- InGaZnO4 quenched into the amorphous state at 270 K ps⁻¹, Zn atom (bonded to 4 O; 3.25 Å from the defect) at interstitial H (charge +1; as a hydroxyl; nearest metals Zn at 2.3 Å, In at 2.6 Å, Ga at 2.6 Å, Zn at 2.7 Å and In at 3.0 Å): r2SCAN (remark: not checked against measurements; a learned potential made the glass; without the cell's charged background, about 0.2 eV higher per unit of positive charge; with the core hole its sign may differ) initial-state Zn 1s core-level binding energy shift relative to the Zn average in the defect-free film 0.16 eV, initial-state Zn 1s core-level binding energy shift relative to the same atom in the defect-free structure -0.17 eV
- amorphous indium gallium zinc oxide with an atomic ratio of In:Ga:Zn = 5:1:6, Zn atom (bonded to 4 O; 2.23 Å from the defect) at an O vacancy (charge +2; the missing O was bonded to 2 In and 2 Zn; nearest metals In at 2.2 Å, Zn at 2.2 Å, Zn at 2.2 Å, In at 2.3 Å and Zn at 3.6 Å): r2SCAN (remark: not checked against measurements; a learned potential made the glass; includes a lasting rearrangement of the glass; without the cell's charged background, about 0.2 eV higher per unit of positive charge; with the core hole its sign may differ) initial-state Zn 1s core-level binding energy shift relative to the Zn average in the defect-free film 0.14 eV, initial-state Zn 1s core-level binding energy shift relative to the same atom in the defect-free structure 0.28 eV
- amorphous indium gallium zinc oxide with an atomic ratio of In:Ga:Zn = 1:2:1, Zn atom (bonded to 4 O; to 5 O without the defect; 2.58 Å from the defect) at an O vacancy holding one H (charge -1; as H on metal; the missing O was bonded to 1 In, 2 Ga and 1 Zn; nearest metals Ga at 1.6 Å, In at 1.8 Å, Ga at 2.1 Å, Zn at 2.6 Å and Zn at 3.6 Å): r2SCAN (remark: not checked against measurements; a learned potential made the glass; metals trap two of the electrons, and in HSE06 such forms are almost never as stable as charge +1; without the cell's charged background, about 0.2 eV higher per unit of positive charge; with the core hole its sign may differ) initial-state Zn 1s core-level binding energy shift relative to the Zn average in the defect-free film 0.12 eV, initial-state Zn 1s core-level binding energy shift relative to the same atom in the defect-free structure 0.26 eV
- amorphous Ga-Zn oxide (Ga:Zn = 1:5), Zn atom (bonded to 4 O; 2.35 Å from the defect) at an O vacancy holding two H (charge +2; as one H on metal and a hydroxyl; the missing O was bonded to 2 Ga and 1 Zn; nearest metals Ga at 1.4 Å, Zn at 1.9 Å, Ga at 2.3 Å, Zn at 3.6 Å and Zn at 3.6 Å): r2SCAN (remark: not checked against measurements; a learned potential made the glass; includes a lasting rearrangement of the glass; without the cell's charged background, about 0.2 eV higher per unit of positive charge; with the core hole its sign may differ) initial-state Zn 1s core-level binding energy shift relative to the Zn average in the defect-free film -0.05 eV, initial-state Zn 1s core-level binding energy shift relative to the same atom in the defect-free structure -0.23 eV
- amorphous In-Ga-Zn oxide (In:Ga:Zn = 3:1:2), Zn atom (bonded to 4 O; 2.88 Å from the defect) at interstitial H (charge +1; as a hydroxyl; nearest metals In at 2.6 Å, In at 2.7 Å, In at 2.7 Å, Zn at 2.9 Å and Ga at 3.0 Å): r2SCAN (remark: not checked against measurements; a learned potential made the glass; the structure isn't a minimum in HSE06; without the cell's charged background, about 0.2 eV higher per unit of positive charge; with the core hole its sign may differ) initial-state Zn 1s core-level binding energy shift relative to the Zn average in the defect-free film 0.25 eV, initial-state Zn 1s core-level binding energy shift relative to the same atom in the defect-free structure -0.04 eV
- amorphous InZnO_x (In/Zn = 1/3), Zn atom (bonded to 4 O; 3.84 Å from the defect) at an O vacancy holding one H (charge -1; as H on metal; the missing O was bonded to 4 Zn; nearest metals Zn at 1.3 Å, Zn at 1.7 Å, Zn at 1.7 Å, Zn at 2.8 Å and In at 3.3 Å): r2SCAN (remark: not checked against measurements; a learned potential made the glass; it may ionize in a larger cell; metals trap two of the electrons, and in HSE06 such forms are almost never as stable as charge +1; includes a lasting rearrangement of the glass; without the cell's charged background, about 0.2 eV higher per unit of positive charge; with the core hole its sign may differ) initial-state Zn 1s core-level binding energy shift relative to the Zn average in the defect-free film 0.01 eV, initial-state Zn 1s core-level binding energy shift relative to the same atom in the defect-free structure -0.15 eV
- amorphous InZnO_x (In/Zn = 1/5), Zn atom (with a share of the trapped electrons; neighbours O at 1.93, 2.01 and 2.13 Å; nearest metal Zn at 2.66 Å; 1.6 Å from the defect) at an O vacancy (charge 0; the missing O was bonded to 1 In and 3 Zn; nearest metals Zn at 1.6 Å, Zn at 1.7 Å, In at 2.2 Å, Zn at 2.6 Å and Zn at 3.1 Å): r2SCAN (remark: not checked against measurements; a learned potential made the glass; with the core hole its sign may differ) initial-state Zn 1s core-level binding energy shift relative to the Zn average in the defect-free film 0.85 eV, initial-state Zn 1s core-level binding energy shift relative to the same atom in the defect-free structure 0.82 eV
- amorphous InZnO_x (In/Zn = 2/1), Zn atom (neighbours O at 2.03, 2.04, 2.08 and 2.20 Å; H at 1.74 Å; nearest metal Zn at 2.87 Å; 1.74 Å from the defect) at an O vacancy holding one H (charge +1; as H on metal; the missing O was bonded to 2 In and 2 Zn; nearest metals In at 2.1 Å, Zn at 2.2 Å, Zn at 2.6 Å, In at 2.6 Å and Zn at 3.3 Å): r2SCAN (remark: not checked against measurements; a learned potential made the glass; without the cell's charged background, about 0.2 eV higher per unit of positive charge; with the core hole its sign may differ) initial-state Zn 1s core-level binding energy shift relative to the Zn average in the defect-free film 0.30 eV, initial-state Zn 1s core-level binding energy shift relative to the same atom in the defect-free structure 0.36 eV
- amorphous indium gallium zinc oxide with an atomic ratio of In:Ga:Zn = 1:1:2, Zn atom (bonded to 3 O; to 4 O without the defect; 3.17 Å from the defect) at interstitial H (charge -1; as a hydroxyl; nearest metals Zn at 2.5 Å, Zn at 2.5 Å, Zn at 2.6 Å, Ga at 2.7 Å and In at 2.8 Å): r2SCAN (remark: not checked against measurements; a learned potential made the glass; metals trap two of the electrons, and in HSE06 such forms are almost never as stable as charge +1; includes a lasting rearrangement of the glass; without the cell's charged background, about 0.2 eV higher per unit of positive charge; with the core hole its sign may differ) initial-state Zn 1s core-level binding energy shift relative to the Zn average in the defect-free film 0.36 eV, initial-state Zn 1s core-level binding energy shift relative to the same atom in the defect-free structure 0.89 eV
- amorphous GaZnO_x (Ga/Zn = 1/2), Zn atom (bonded to 4 O; 2.99 Å from the defect) at interstitial H (charge -1; as a hydroxyl; nearest metals Ga at 2.4 Å, Zn at 2.5 Å, Zn at 2.5 Å, Zn at 2.6 Å and Zn at 3.0 Å): r2SCAN (remark: not checked against measurements; a learned potential made the glass; it may ionize in a larger cell; metals trap two of the electrons, and in HSE06 such forms are almost never as stable as charge +1; without the cell's charged background, about 0.2 eV higher per unit of positive charge; with the core hole its sign may differ) initial-state Zn 1s core-level binding energy shift relative to the Zn average in the defect-free film 0.42 eV, initial-state Zn 1s core-level binding energy shift relative to the same atom in the defect-free structure 0.19 eV
- amorphous indium gallium zinc oxide with an atomic ratio of In:Ga:Zn = 4:2:3, Zn atom (neighbours O at 1.95, 1.99, 2.01 and 2.19 Å; nearest metal Zn at 2.77 Å; 2.56 Å from the defect) at an O vacancy (charge +2; the missing O was bonded to 2 In, 1 Ga and 1 Zn; nearest metals Ga at 2.0 Å, In at 2.1 Å, In at 2.5 Å, Zn at 2.6 Å and Zn at 3.2 Å): r2SCAN (remark: not checked against measurements; a learned potential made the glass; without the cell's charged background, about 0.2 eV higher per unit of positive charge; with the core hole its sign may differ) initial-state Zn 1s core-level binding energy shift relative to the Zn average in the defect-free film 0.85 eV, initial-state Zn 1s core-level binding energy shift relative to the same atom in the defect-free structure 0.46 eV
- amorphous InZnO_x (In/Zn = 1/2), Zn atom (bonded to 5 O; 3.64 Å from the defect) at an O vacancy holding one H (charge -1; as H on metal; the missing O was bonded to 2 In and 2 Zn; nearest metals Zn at 1.9 Å, Zn at 2.0 Å, In at 2.2 Å, In at 2.4 Å and Zn at 3.3 Å): r2SCAN (remark: not checked against measurements; a learned potential made the glass; it may ionize in a larger cell; metals trap two of the electrons, and in HSE06 such forms are almost never as stable as charge +1; without the cell's charged background, about 0.2 eV higher per unit of positive charge; with the core hole its sign may differ) initial-state Zn 1s core-level binding energy shift relative to the Zn average in the defect-free film -0.06 eV, initial-state Zn 1s core-level binding energy shift relative to the same atom in the defect-free structure -0.03 eV